Simulation summary

La3Ni4Al7 [C2/m]
functional: r2SCAN
absorption cross section per unit volume of a small sphere in water from 400 to 700 nm: 16 μm²/μm³
absorption cross section per unit volume of a small sphere in water from 700 to 1350 nm: 4.1 μm²/μm³

Ba-Al-Sn compound BaAl2Sn2 [P4/nmm, no. 129]
functional: r2SCAN
absorption cross section per unit volume of a small sphere in water from 400 to 700 nm: 11 μm²/μm³
absorption cross section per unit volume of a small sphere in water from 700 to 1350 nm: 4.9 μm²/μm³

Mg-Ni-Zn compound Mg2Ni2Zn [Immm, no. 71]
functional: r2SCAN
absorption cross section per unit volume of a small sphere in water from 400 to 700 nm: 18 μm²/μm³
absorption cross section per unit volume of a small sphere in water from 700 to 1350 nm: 5.5 μm²/μm³

ordered Ba0.5Ca0.5Mg3 [Amm2, no. 38]
functional: r2SCAN
absorption cross section per unit volume of a small sphere in water from 400 to 700 nm: 27 μm²/μm³
absorption cross section per unit volume of a small sphere in water from 700 to 1350 nm: 3.2 μm²/μm³

C8H7Cl4N2O2 [P2_1/m, no. 11]
functional: r²SCAN+rVV10
absorption cross section per unit volume of a small sphere in water from 400 to 700 nm: 3.9 μm²/μm³
absorption cross section per unit volume of a small sphere in water from 700 to 1350 nm: 0.61 μm²/μm³

La6SnAs2Se3 [C2/m, no. 12]
functional: r²SCAN+rVV10
absorption cross section per unit volume of a small sphere in water from 400 to 700 nm: 13 μm²/μm³
absorption cross section per unit volume of a small sphere in water from 700 to 1350 nm: 12 μm²/μm³

La-Au-In compound LaAu4In2 [I4/mmm, no. 139]
functional: r2SCAN
absorption cross section per unit volume of a small sphere in water from 400 to 700 nm: 15 μm²/μm³
absorption cross section per unit volume of a small sphere in water from 700 to 1350 nm: 3.9 μm²/μm³

Ir-Al compound Ir5Al [Cmmm, no. 65]
functional: r2SCAN
absorption cross section per unit volume of a small sphere in water from 400 to 700 nm: 8.8 μm²/μm³
absorption cross section per unit volume of a small sphere in water from 700 to 1350 nm: 2.7 μm²/μm³